WC+SOC run on B1 hafnium monocarbide (001) surface, 13.9 Å film finished: work function = 4.07 eV [experiment: HfC (Fm-3m): work function 3.4 eV]
DFT-r2SCAN run on MoGeSi (100) surface in Pmn2_1, orthorhombic, 5.1 Å film finished: work function = 4.65 eV
BLYP run on Mo in Im-3m, (111) surface, 5.4 Å film finished: work function = 3.27 eV [experiment: work function 4.3 eV (single crystal, (111) face, thermionic emission)]
DFT-PBEsol run on VWS2Se2, Fe substituting for W in a sheet, 16.7% Fe (remark: doubtful) finished: work function = 5.71 eV
DFT (LDA) run on fcc ruthenium metal (001) surface, 5.6 Å film finished: work function = 5.26 eV [experiment: Ru (P63/mmc): work function 5.52 eV ((001) face)]
DFT-PBEsol run on Ni2AgSn (110) surface in Fm-3m, cubic, 6.5 Å film finished: work function = 4.78 eV
DFT-r2SCAN run on CoPd (001) surface in C2/m, monoclinic, 4.4 Å film finished: work function = 4.76 eV
DFT (LDA) run on PtNiSi2, (110) thin film, about 9 Å thick finished: work function = 5.10 eV